| compound | space group | system | method | remark | result |
|---|---|---|---|---|---|
| In2AuBaGe | I4mm, #107 | Cd atom occupying an In lattice site, 1 of 10 replaced | PBEsol | doubtful | energy of substitution 0.19 eV |
| ordered Cs2.5K0.5Bi | P-6m2, #187 | - | r2SCAN0 | - | calculated largest Eg near the Fermi energy 0.979 eV; calculated gap between the highest occupied and lowest unoccupied levels 0.979 eV |
| Co2Y4Mg3 | P2/m, #10 | - | PBEsol | - | volume per atom 23.0 Å3/atom |
| BiYBa(1 0 0) | I4/mmm, #139 | thickness t = 4.9 Å | LDA | - | density of states within about 0.2 eV of the Fermi energy 1.956 states/eV per atom |